First-principles data

* VOBrCl [C2]: r²SCAN+U+rVV10 in-plane conduction-band effective mass 1.4 m0, m*_DOS (electrons) 7.1 m0, effective conduction band density of states (300 K) 4.8e+20 cm^-3, energy offset of the next same-spin conduction band 0.00 eV, hole effective mass 6.3 m0, effective hole mass in the layer plane 6.0 m0
* TiZrCa2Ge2O10 [P-1]: r2SCAN average QTAIM charge of Ca 1.64 e, average QTAIM charge of Zr 2.72 e, average QTAIM charge of Ti 2.38 e, average QTAIM charge of Ge 2.46 e, average QTAIM charge of O -1.33 e
* Ca3Cr2Si4O14 [C2/c]: r²SCAN+U single-crystal elastic constant C46 26.3 GPa
* AlNi4Mg3La16 [R3m]: r2SCAN ΔE_f -0.2 eV atom⁻¹
* GaY6Se2S3 [C2/m]: r2SCAN Y 4d partial density of states at the Fermi level per eV per Y atom 0.54, Ga 4s partial density of states at the Fermi level per eV per Ga atom 0.003, Ga 4p partial density of states at the Fermi level per eV per Ga atom 0.24, Se 4p partial density of states at the Fermi level per eV per Se atom 0.069, S 3p partial density of states at the Fermi level per eV per S atom 0.059
* CePO4Cl [C2/m]: r²SCAN shifted to the HSE06 gap n_b(589 nm) 2.15, n (λ = 589 nm, E at 5° to c) 2.50, refractive index at 589 nm for light polarized almost perpendicular to the bc plane 2.68
* In4AuNiSr2 [Amm2]: r2SCAN n(In 5p) per atom summed over filled states 2.4, DOS-weighted average of E − E_F over occupied In 5p states -2.56 eV
* Ir3Rh2Mo4 [C2/m]: r2SCAN real dielectric function ε_1(633 nm) -5.4, imaginary permittivity ε″ at 633 nm 42
* TiTaCo2 [P4/mmm]: r2SCAN bulk modulus 188 GPa
* VRbBrCl4 [C2/m]: r²SCAN+U+rVV10 Curie–Weiss θ 2.4 K
* BeCuAsO4 [I-4]: r²SCAN + spin-orbit coupling SOC-induced valence-band spin splitting 37 meV, magnitude of the conduction-band spin splitting 0.00 meV, k-linear conduction-band spin-splitting coefficient 0.05 eV Å
* FeCoBi2O6 [P4mm]: r²SCAN+U rate of change of the band gap with pressure 6.1 meV/GPa, calculated volumetric deformation potential of the energy gap -0.56 eV, calculated volume deformation potential of the minimum direct band gap 0.64 eV, fractional change in magnetic moment per fractional change in volume 0.17, inverse volume compressibility 90.4 GPa